RuB(010) slab in #71, 12.3 Å thick film by PBEsol → surface formation energy 3.37 J/m^2
ScNi4As2(001) slab in #136, 7.4 Å thick film by r2SCAN → surface formation energy 1.73 J/m^2
half-Heusler NbCoGe(110) slab, 14.0 Å thick film by HSE06 (remark: doubtful: it includes the strain energy of another functional's geometry) → surface formation energy 2.76 J/m^2
TaAlB(100) slab in #63, 6.6 Å thick film by HISS (remark: doubtful: it includes the strain energy of another functional's geometry) → surface formation energy 3.23 J/m^2
Ga5PAs3Sb(11-20) slab in #160, 8.1 Å thick film by r2SCAN → surface formation energy 0.63 J/m^2
Pd2AuBi4 in R-3m, (10-11) surface, 7.8 Å film by LDA (remark: doubtful: it includes the strain energy of another functional's geometry) → surface formation energy 0.77 J/m^2
LaYAu4(110) slab in #123, 10.6 Å thick film by MACE-MPA-0 (machine-learned potential) → surface formation energy 0.65 J/m^2
IrPt3(100) slab in #129, 8.2 Å thick film by optB88-vdW (remark: doubtful: it includes the strain energy of another functional's geometry) → surface formation energy 2.40 J/m^2
HfNb3C2N2(010) slab in #8, 4.6 Å thick film by HISS (remark: doubtful: it includes the strain energy of another functional's geometry) → surface formation energy 3.19 J/m^2
VZnGa2(100) slab in #119, 7.3 Å thick film by HSE06 (remark: doubtful: it includes the strain energy of another functional's geometry) → surface formation energy 1.86 J/m^2
Nb2CN(11-20) slab in #194, 7.8 Å thick film by MS-PBEl (remark: doubtful: it includes the strain energy of another functional's geometry) → surface formation energy 2.36 J/m^2
NiAs-type ScTe(11-20) slab, 6.1 Å thick film by r2SCAN+SOC (remark: doubtful: it includes the strain energy of another functional's geometry) → surface formation energy 0.78 J/m^2
Y2Au in Pnma, (001) surface, 13.3 Å film by PBEsol → surface formation energy 1.22 J/m^2
InSnI3 in C2/m, (110) surface, 12.9 Å film by SOGGA (remark: doubtful: it includes the strain energy of another functional's geometry) → surface formation energy 0.14 J/m^2
Fe2Co3Ge(10-10) slab in #164, 10.3 Å thick film by HSE06 (remark: doubtful: it includes the strain energy of another functional's geometry) → surface formation energy 2.71 J/m^2
Cu7Al3(100) slab in #12, 19.2 Å thick film by EAM (force field) → surface formation energy 1.45 J/m^2